First-principles data

Formula; Space group; Functional; Mean separation ⟨d⟩ between bismuth and its 7 closest neighbors [Å]
Hg3Bi2S2Cl8; C2/m; r2SCAN+D3(BJ); 2.815